DFT results

LaSc3As4S4 (Pm, monoclinic) | M08-SO | calculated band gap: 2.5 eV
MgCoPb (P4/nmm, tetragonal) | HSE06 | volume: 19 Å³ per atom
Zr4AgIn3 (P4/mmm) | optPBE-vdW | density of states within about 0.2 eV of the Fermi level: 0.709 states/eV per atom
Ti2AlC MAX phase (P63/mmc, hexagonal), ε_[1-100] = -3%, uniaxial | r²SCAN | density of states within about 0.2 eV of the Fermi level: 0.339 states/eV per atom | energy relative to the unstrained cell: 12.48 meV/atom | uniaxial stress, positive in tension: -9.690 GPa
Cs2InBiI6 (Fm-3m, cubic), +3% biaxial strain in (111), no Poisson relaxation | HSE06 | calculated band gap: 1.3 eV
AuBi (P63/mmc) | PBEsol | energy of formation: -0.1 eV per atom
Au5GaP (P4/mmm, tetragonal) | MACE-MPA-0 (machine-learned potential) | elastic constant C44: 7.69 GPa | Poisson's ratio (Hill average): 0.463 | longitudinal speed of sound in a polycrystal: 2.686 km/s | transverse speed of sound in a polycrystal: 0.707 km/s | elastic Debye temperature: 91.29 K
Ga2SbPAs2 (P3m1), on the lattice of Ga2AlPAs2 | mTASK | calculated band gap: 0.0 eV
ScPt3Ge (P4mm, tetragonal) | r²SCAN | calculated band gap: 0.0 eV
NaCaIrH6 (P4/nmm, tetragonal) | PBEsol | mean electronic relative permittivity: 3.932 | long-wavelength refractive index (mean over directions): 1.983 | birefringence (extraordinary less ordinary index): -0.045
Ir3Ge7-type Mo3Sb7 | rSCAN | density of states within about 0.4 eV of the Fermi level: 0.817 states/eV per atom
In5AlN4As2 (P3m1) | OFR2 | density of states within about 0.4 eV of the Fermi level: 0.147 states/eV per atom